Simulation summary

gallium mononitride, Fe_Ga–F_N pair, charge +2, spin 5/2, about Cs symmetry; r²SCAN on HSE06 geometries; total spin population on the F atoms 0.07 electrons; total spin population on the Fe atoms 4.00 electrons; total spin population on the Ga atoms 0.12 electrons; total spin population on the N atoms 0.81 electrons